r2SCAN run on hexagonal La2O3 (P-3m1), F on O's site next to a vacancy of La, in its lowest form at each charge (remark: the supercell may bias an open shell's anisotropy; not checked against measurements) finished: ∂E^f/∂ε_biax, (001) plane, tensile ε > 0, q = -3, EF = VBM = -195 meV/%, rate of change of the formation energy with uniaxial-stress tensile strain along [100], q = -3, Fermi energy at the valence band edge, lowest value over orientations = -38 meV/%, formation energy change per unit tensile strain under [100] uniaxial stress, highest value over orientations, q = -3, EF at the valence band maximum = -37 meV/%
HSE06 run on monoclinic HfO2 (P21/c), nitrogen interstitial (N_i), global-minimum configuration found for each charge state (remark: the supercell may bias an open shell's anisotropy; not checked against measurements) finished: ∂E^f/∂ε_biax, (001) plane, tensile ε > 0, q = +2, EF = VBM = -103 meV/%, first derivative of the defect formation energy with respect to tensile strain, [100] uniaxial stress, q = +2, Fermi level pinned at the top of the valence band = 7 meV/%
HSE06 run on InGaZnO4 (P2/m), substitutional chromium impurity at the gallium site (CrGa), cation-ordered structure, lowest-energy configuration for each charge state (remark: the supercell may bias an open shell's anisotropy; not checked against measurements) finished: strain derivative of the formation energy in charge state 0 under tensile biaxial strain in the (001) plane = -40 meV/%, formation energy change per unit tensile strain under [100] uniaxial stress, defect charge 0 = 18 meV/%
HSE06 run on cubic Y2O3 (Ia-3), Al on Y's site, in its lowest form at each charge (remark: the supercell may bias an open shell's anisotropy; not checked against measurements) finished: minimum dE_f/dε over defect orientations for biaxial tensile strain in the (001) plane, q = +1, EF at the VBM = 83 meV/%, max. slope of formation energy vs. (001) biaxial tensile strain across orientational variants of the defect, q = +1, EF = VBM = 127 meV/%, rate of change of the formation energy with uniaxial-stress tensile strain along [110], q = +1, Fermi energy at the valence band edge, lowest value over orientations = 19 meV/%, formation energy change per unit tensile strain under [110] uniaxial stress, highest value over orientations, q = +1, EF at the valence band maximum = 64 meV/%
DD-r2SCAN run on tetragonal rutile SnO2, nitrogen-nitrogen pair (NO–NO), global-minimum configuration found for each charge state (remark: the supercell may bias an open shell's anisotropy; not checked against measurements) finished: strain derivative of the formation energy in charge state 0 under tensile biaxial strain in the (001) plane = -107 meV/%, strain derivative of the defect formation energy for uniaxial stress along [100] (tensile strain positive), charge state 0, minimum over defect orientations = -25 meV/%, dE_f/dε for uniaxial stress ∥ [100] (ε > 0 in tension, q = 0, max. over orientations) = -18 meV/%
r2SCAN run on beta-Ga2O3 (C2/m), Co on Ga's site, in its lowest form at each charge (remark: the supercell may bias an open shell's anisotropy; not checked against measurements) finished: ∂E^f/∂ε_biax, (001) plane, tensile ε > 0, q = -1, EF = VBM = -67 meV/%, first derivative of the defect formation energy with respect to tensile strain, [100] uniaxial stress, q = -1, Fermi level pinned at the top of the valence band = -13 meV/%
DD-r2SCAN run on anatase TiO2, nitrogen-aluminum pair (NO–AlTi), global-minimum configuration found for each charge state (remark: the supercell may bias an open shell's anisotropy; not checked against measurements) finished: ∂E^f/∂ε_biax, (001) plane, tensile ε > 0, q = +1, EF = VBM = 19 meV/%, rate of change of the formation energy with uniaxial-stress tensile strain along [100], q = +1, Fermi energy at the valence band edge, lowest value over orientations = -61 meV/%, formation energy change per unit tensile strain under [100] uniaxial stress, highest value over orientations, q = +1, EF at the valence band maximum = 76 meV/%
HSE06 run on HfSiO4 (I41/amd), substitutional germanium impurity at the hafnium site (GeHf), global-minimum configuration found for each charge state (remark: the supercell may bias an open shell's anisotropy; not checked against measurements) finished: ∂E^f/∂ε_biax, (001) plane, tensile ε > 0, q = +1, EF = VBM = 297 meV/%, rate of change of the formation energy with uniaxial-stress tensile strain along [100], q = +1, Fermi energy at the valence band edge, lowest value over orientations = 120 meV/%, formation energy change per unit tensile strain under [100] uniaxial stress, highest value over orientations, q = +1, EF at the valence band maximum = 163 meV/%
r2SCAN run on α-quartz SiO2 (P3221), Pb on Si's site, in its lowest form at each charge (remark: the supercell may bias an open shell's anisotropy; not checked against measurements) finished: ∂E^f/∂ε_biax, (001) plane, tensile ε > 0, q = -1, EF = VBM = -122 meV/%, rate of change of the formation energy with uniaxial-stress tensile strain along [100], q = -1, Fermi energy at the valence band edge, lowest value over orientations = -84 meV/%, formation energy change per unit tensile strain under [100] uniaxial stress, highest value over orientations, q = -1, EF at the valence band maximum = 2 meV/%
DD-r2SCAN run on ordered Hf0.5Zr0.5O2 (Pc), substitutional rhodium impurity at the hafnium site (RhHf), alloy with ordered site occupancies, energetically preferred defect structure taken separately for each charge (remark: the supercell may bias an open shell's anisotropy; not checked against measurements) finished: strain derivative of the formation energy in charge state 0 under tensile biaxial strain in the (001) plane = 11 meV/%, formation energy change per unit tensile strain under [100] uniaxial stress, defect charge 0 = -22 meV/%
HSE06 run on sapphire (Al2O3), vacancy-chlorine pair (VO–ClO), global-minimum configuration found for each charge state (remark: the supercell may bias an open shell's anisotropy; not checked against measurements) finished: strain derivative of the formation energy in charge state 0 under tensile biaxial strain in the (001) plane = -346 meV/%, strain derivative of the defect formation energy for uniaxial stress along [100] (tensile strain positive), charge state 0, minimum over defect orientations = -147 meV/%, dE_f/dε for uniaxial stress ∥ [100] (ε > 0 in tension, q = 0, max. over orientations) = -81 meV/%
DD-r2SCAN run on β-Si3N4 (P63/m), Mg on Si's site, in its lowest form at each charge (remark: the supercell may bias an open shell's anisotropy; not checked against measurements) finished: ∂E^f/∂ε_biax, (001) plane, tensile ε > 0, q = -1, EF = VBM = -265 meV/%, rate of change of the formation energy with uniaxial-stress tensile strain along [100], q = -1, Fermi energy at the valence band edge, lowest value over orientations = -117 meV/%, formation energy change per unit tensile strain under [100] uniaxial stress, highest value over orientations, q = -1, EF at the valence band maximum = -23 meV/%
r2SCAN run on cubic In2O3, substitutional rhodium impurity at the indium site (RhIn), global-minimum configuration found for each charge state (remark: the supercell may bias an open shell's anisotropy; not checked against measurements) finished: minimum dE_f/dε over defect orientations for biaxial tensile strain in the (001) plane, q = +1, EF at the VBM = 57 meV/%, max. slope of formation energy vs. (001) biaxial tensile strain across orientational variants of the defect, q = +1, EF = VBM = 78 meV/%, rate of change of the formation energy with uniaxial-stress tensile strain along [110], q = +1, Fermi energy at the valence band edge, lowest value over orientations = 16 meV/%, formation energy change per unit tensile strain under [110] uniaxial stress, highest value over orientations, q = +1, EF at the valence band maximum = 35 meV/%
HSE06 run on cubic Sc2O3, substitutional fluorine impurity at the oxygen site (FO), global-minimum configuration found for each charge state (remark: the supercell may bias an open shell's anisotropy; not checked against measurements) finished: (dE_f/dε_∥)_min over orientations, (001) biaxial strain, tension positive, q = 0 = -59 meV/%, (dE_f/dε_∥)_max over orientations, (001) biaxial strain, tension positive, q = 0 = -43 meV/%, strain derivative of the defect formation energy for uniaxial stress along [110] (tensile strain positive), charge state 0, minimum over defect orientations = -27 meV/%, dE_f/dε for uniaxial stress ∥ [110] (ε > 0 in tension, q = 0, max. over orientations) = -7 meV/%
HSE06 run on ZrSiO4 (I41/amd), substitutional lanthanum impurity at the zirconium site (LaZr), global-minimum configuration found for each charge state (remark: the supercell may bias an open shell's anisotropy; not checked against measurements) finished: strain derivative of the formation energy in charge state 0 under tensile biaxial strain in the (001) plane = -291 meV/%, strain derivative of the defect formation energy for uniaxial stress along [100] (tensile strain positive), charge state 0, minimum over defect orientations = -153 meV/%, dE_f/dε for uniaxial stress ∥ [100] (ε > 0 in tension, q = 0, max. over orientations) = -125 meV/%
HSE06 run on monoclinic ZrO2 (P21/c), Cl on O's site next to F on O's site, in its lowest form at each charge (remark: the supercell may bias an open shell's anisotropy; not checked against measurements) finished: ∂E^f/∂ε_biax, (001) plane, tensile ε > 0, q = +1, EF = VBM = -199 meV/%, first derivative of the defect formation energy with respect to tensile strain, [100] uniaxial stress, q = +1, Fermi level pinned at the top of the valence band = 3 meV/%